crystal & case & method & remark & E$_{B}$(Pd 3d5/2) (E$_{F}$ = 0, calibrated to one experimental line) [eV] & XPS chemical shift of Pd 3d5/2 from the substrate component [eV] \\
\hline
bare Pd(111) surface & surface Pd atom (bonded to 9 Pd, and to C of the adsorbate; level with the adsorbate-free surface's top heavy atom; Pd-Pd 2.76 to 2.79 Å, Pd-adsorbate C 2.22 Å) beside intact adsorbed Ru(EtCp)2, adsorption density 0.95 nm⁻² & RPBE ΔSCF on r²SCAN+rVV10 geometries & its lab check passed, but had no case like this; partly dissociated, with a bond stretched by over 18% & 335.26 & 0.18 \\